DFT results

[derived from r2SCAN and from the RPA on formation and cohesion (on r2SCAN's orbitals)] Rb2GeS3 (C2/m): formation energy difference (RPA − DFT) = -0.022 eV atom⁻¹
[r²SCAN] Al4SnO7 (Pmn2_1): high-frequency dielectric constant ε∞ (r2SCAN) = 3.04
[r²SCAN] TiNiSi-type MnNiGe: formation enthalpy = -0.32 eV atom⁻¹
[r²SCAN] Mg3GaN (Pm-3m): formation enthalpy = -0.45 eV atom⁻¹
[r²SCAN] Ti2ZnGe3 (Amm2), (113) surface: surface energy σ = 1.30 J m-2
[r²SCAN] BaPd2InSn (P4/nmm), (113) surface: surface energy σ = 0.79 J m-2
[DD-r2SCANH] LiHo3GeS7 (P6_3) (remark: 4f levels left out): bandgap difference (lowest direct − fundamental, DD-r2SCANH) = 0.03 eV
[AFQMC on cohesion (with the RPA's size correction)] KMgAs (P4/nmm): atomisation energy per atom calculated with AFQMC = 2.60 eV atom⁻¹, relative correlation contribution to the cohesive energy = 43.5 %
[HSE06] ZnGeAsP (I2_12_12_1): theoretical minimum vertical gap between the valence and conduction bands = 1.76 eV
[r²SCAN] theta-dinickel silicide (P6_3/mmc), (10-12) surface plane, no spin: work function = 4.97 eV; vs experimental value: Ni2Si (Pnma): work function 4.94 eV
[r²SCAN] Sc5Se2 (C2/c), (100) surface plane: surface energy σ = 1.07 J m-2
[r2SCAN+rVV10] Ag2CdSnTe4 (I-4): formation enthalpy = -0.23 eV atom⁻¹
[G0W0 with spin-orbit coupling] ordered Mg0.5Zn0.5Se (P-4m2): theoretical VBM–CBM gap = 3.46 eV
[diffusion Monte Carlo on cohesion (with LDA's fixed nodes, against r2SCAN+rVV10)] SbSOF9 (Pnma): ΔE_coh (DMC − DFT) = -0.05 eV atom⁻¹
[the RPA on the bulk modulus (on r2SCAN's orbitals)] W2Si (Fddd): bulk modulus K calculated within the RPA = 292.8 GPa
[r²SCAN] Ti5Fe3 (P4/mmm), (104) surface plane: surface energy σ = 2.23 J m-2
[r²SCAN] ThNi2 (P6/mmm): formation enthalpy = -0.37 eV atom⁻¹
[r2SCAN+rVV10] MgBeSe2 (I-42d): compression modulus = 64 GPa
[TASK] Ba2Ta2O7 (Cmcm): TASK-calculated energy separation between the lowest direct gap and the fundamental gap = 0.00 eV
[HSE06] LaBi3Ni4O12 (P1): theoretical minimum vertical gap between the valence and conduction bands = 0.75 eV
[r²SCAN] MnFeP2 (Pmc2_1): atomic volume = 11.8 Å³/atom
[r²SCAN] Ba3CrO5 (I4/mcm): rigidity modulus = 38 GPa, E-modulus = 99 GPa
[derived from the RPA on the spins' coupling (on r2SCAN+U's orbitals)] CrNbO4 (I41md) (remark: too small to rank the orders): EFM − E_AFM for the lowest antiparallel configuration (RPA) = 0.4 meV per magnetic atom
[r2SCAN+DMFT at 600 K with a fixed double counting, paramagnetic] KMn3S6 (P-3m1): energy gap from paramagnetic DMFT = 0.0 eV, maximum root-mean-square z component of the instantaneous local moment in DMFT = 3.15 μB
[r²SCAN] Ba4Cd (I4/mmm): atomic volume = 55.5 Å³/atom
[AMSET (on r2SCAN's bands)] Al2SiTe (I-42d): electron mobility in the cell = 248.2 cm²/Vs, μh in the photovoltaic cell = 207.8 cm²/Vs
[r2SCAN, quasi-harmonic to first order] γ-MoC (P-6m2): direction-averaged linear expansion coefficient αL(300 K) computed with the r2SCAN functional = 4.0 ppm/K, mean αL (r²SCAN, 300–1000 K) = 5.3 ppm/K, thermodynamic Gruneisen parameter γth at T = 300 K from the r2SCAN meta-GGA = 1.52, (∂P/∂T)_V at 300 K (r2SCAN) = 4.27 MPa/K, coefficient of thermal expansion αa in the a direction at 300 K calculated with r2SCAN = 4.2 ppm/K, axial thermal expansivity along b at T = 300 K from r²SCAN = 4.2 ppm/K; vs experimental value: MoC (hexagonal): linear thermal expansion coefficient 5.76 10⁻⁶/K; MoC (phase not stated): linear thermal expansion coefficient 5.67 10⁻⁶/K (298 to 1273 K)
[r²SCAN] Na2BaSiS4 (I-42m): compression modulus = 37 GPa
[r²SCAN] AlTiNbO6 (P4_2nm): magnetic moment per atom = 0.00 Bohr magnetons per atom
[r²SCAN] Hf5CuSn3 (P6_3/mcm), (11-20) surface plane: surface energy σ = 1.70 J m-2
[the RPA on formation and cohesion (on r2SCAN's orbitals)] Mn2FeAl3 (P4/mmm): atomisation energy per atom within the random phase approximation (RPA) = 3.41 eV atom⁻¹
[r²SCAN] SnTaSe2 (P-6m2): magnetic moment per atom = 0.00 Bohr magnetons per atom